Simulation summary

TaW [Cmmm], (010) surface, 9.3 Å film / PBE / density of states within about 0.2 eV of the Fermi level: 0.821 states/eV per atom
MoW₃Se₇Te [Cm], neutral Mo-on-Se antisite defect (Mo_Se) (site 3 of 7), calculated in a cell of 24 atoms / PBE / net spin moment of the cell: 2 μB / largest spin moment on one atom: 1.940 μB
Sb2Se3, neutral Se vacancy (3-fold site) in a sheet, 35-atom cell / PBEsol / height between the outermost atoms: 6.798 Å / mean outward shift of the defect site's first shell of neighbours: -0.090 Å / largest shift of a host atom: 0.122 Å
SnNiCu₂(010) surface [P2₁/m], 6.4 Å slab / AM05 / density of states within about 0.2 eV of the Fermi level: 0.538 states/eV per atom
Al₄ZrNa [Pm], Al-site In (In_Al) (site 1 of 4), substitution level 1/16 / PBEsol / density of states within about 0.4 eV of the Fermi level: 0.480 states/eV per atom
α-Ga₂O₃(0001) surface [R3̄c], 9.0 Å slab / revPBE / electron affinity: 3.8 eV [lab value: Ga2O3 (β): electron affinity = 4 eV (bulk)]
GaLiSe₂ [R3m] / PBE / bulk modulus: 32 GPa
AlBP₂ [C2/m], P-site C (C_P) (next to 1 Al, 2 B and 1 P), substitution level 1/24 / rVV10 / substitution energy: 2.0 eV
AuKS(100) surface [Cmcm], 12.5 Å slab / PBEsol / electron affinity: 2.6 eV
HfVO4 [F222] / PBEsol / net magnetic moment: 0.2 μB per atom
orthorhombic PtGe / r2SCAN / density of states within about 0.2 eV of the Fermi level: 0.234 states/eV per atom
CuAu-ordered In₀.₅Ga₀.₅Sb / WC / highest zone-centre vibration of the computed cell: 204.5 cm⁻¹ / energy of mixing from InSb and GaSb in the F-43m structure: 14.28 meV/atom